DFT results

clean TiN(100) slab, surface Ti atom (bonded to 5 N, and to Br of the adsorbate; 0.1 Å below the adsorbate-free surface's top heavy atom; one of 4 alike) beside intact adsorbed HfBr4, 0.86 nm⁻² coverage
functional: RPBE ΔSCF on r2SCAN+rVV10 geometries
remark: its lab check passed, but had no case like this; its calibration, in a metal, may not carry over
binding energy E_b of the titanium 2p3/2 level with respect to the Fermi energy after calibration to one experimental line: 454.77 eV